First-principles data

Q: What does HISS give for near-interfacial nitrogen vacancy in the SiO2/GaN(1-100) system (3.3 Å into the GaN from interface 1, at a site bonded to 4 Ga) (remark: one site in one model; shallow levels aren't counted)?
A: The stable charge with the Fermi level at the VBM of GaN is 3 e and the stable charge with the Fermi level at the CBM of GaN is -1 e.

Task: estimate the r²SCAN result for a Ga vacancy with added 3 H near the interface of pseudomorphic Al0.25Ga0.75N on GaN(0001) (4.2 Å into the Al0.25Ga0.75N from interface 1, the Ga face, (0001), of GaN against Al0.25Ga0.75N) (remark: one site in one model; shallow levels aren't counted).
Answer: stable charge with the Fermi level at the VBM of GaN 1 e and stable charge with the Fermi level at the CBM of GaN 0.00 e

Task: estimate the TASK result for Ga_Si near the Si3N4/GaN polar-face interfaces (5.6 Å into the amorphous Si3N4 from interface 1, the Ga face, (0001), of GaN against Si3N4, at a site bonded to 4 N) (remark: one site in one model; shallow levels aren't counted; includes a wider rearrangement of the stack; its depth differs with its charge).
Answer: stable charge with the Fermi level at the VBM of GaN 1 e and stable charge with the Fermi level at the CBM of GaN -1 e